Simulation summary

adsorbed (CH3)3CNH2 on Ir(111)
functional: rev-vdW-DF2
shortest N–Ir bond length between adsorbate and surface: 2.18 Å
longest carbon-carbon bond length in the adsorbate: 1.54 Å
carbon–nitrogen bond length in the adsorbate: 1.51 Å